Computed values

According to HSEsol, a free-standing 2D crystal of MnS2 (remark: not the ground state) has a max. atomic spin moment ms of 3.181 Bohr magnetons.
At the LDA level, Ta2VN3 in No. 174 (remark: doubtful: it includes the strain energy of another functional's geometry) shows a heat of formation of -1.5 eV atom⁻¹.